Simulation summary

compound	space group	method	remark	energy of mixing ΔE_mix (reference states: LaAlO3 and LuAlO3, both in space group Pm-3m) [meV/atom]
LaLu3Al4O12	Im-3m	HSE06	doubtful: the cell and its end members may not have kept one structure	5.081